{"compound": "HgNp3Rb3S8", "space_group": "C2/m", "system": "237Np Mössbauer spectroscopy", "method": "r2SCAN+rVV10", "mean isomer shift δ with respect to NpAl2 [mm/s]": 5}
{"compound": "K4Np3O12Rb", "space_group": "I4/mmm", "system": "237Np Mössbauer spectroscopy", "method": "r2SCAN", "mean isomer shift δ with respect to NpAl2 [mm/s]": -64}
{"compound": "Eu3NpO7", "space_group": "P-1", "system": "237Np Mössbauer spectroscopy", "method": "r2SCAN", "mean isomer shift δ with respect to NpAl2 [mm/s]": -59}
{"compound": "NpO6PuTl", "space_group": "C2/m", "system": "237Np Mössbauer spectroscopy", "method": "r2SCAN", "mean isomer shift δ with respect to NpAl2 [mm/s]": -58}
{"compound": "K2Np2O7", "space_group": "Imma", "system": "237Np Mössbauer spectrum", "method": "r2SCAN", "mean isomer shift δ with respect to NpAl2 [mm/s]": -59}
{"compound": "CaNp4O12", "space_group": "C2/m", "system": "237Np Mössbauer spectroscopy", "method": "r2SCAN", "mean isomer shift δ with respect to NpAl2 [mm/s]": -45}
{"compound": "NpO3Zr", "space_group": "Pmc2_1", "system": "237Np Mössbauer spectroscopy", "method": "r2SCAN", "mean isomer shift δ with respect to NpAl2 [mm/s]": 25}
{"compound": "Np3O10U2", "space_group": "P-1", "system": "237Np Mössbauer spectroscopy", "method": "r2SCAN", "mean isomer shift δ with respect to NpAl2 [mm/s]": -1}